Computed values

* Ba2Ag2CoO2Se2 (I4/mmm), (1 0 0) surface plane, 8.1 Å film: DFT (r2SCAN) (remark: doubtful: the cell isn't fully relaxed) γ_surf 0.87 J m-2
* ScFe6Ge6 (P6/mmm), (10-11) surface, 7.5 Å film: DFT (r2SCAN) (remark: not the ground state) work function 4.54 eV
* TaAu4 (I4/mmm): HSEsol DOS near EF (about ±0.4 eV) 0.352 states/eV per atom
* Nb4AlSiC2 (P-6m2), (11-20) surface plane, 7.8 Å film: DFT (PBEsol) γ_surf 2.79 J m-2
* K2MgZrS4 (P2/m): DFT-LDA (remark: doubtful: it includes the strain energy of another functional's geometry) enthalpy of formation -1.61 eV per atom
* BaAuAs (Cmcm): vdW-DF calculated band-gap energy 0.00 eV
* Ba2NiF6, (0001) slab, about 9 Å thick (on the ordered crystal's own axes): HISS EA 0.41 eV
* Rb2Te5 (C2/m), (0 0 1) surface plane, 15.3 Å film: HSE12 EA 2.64 eV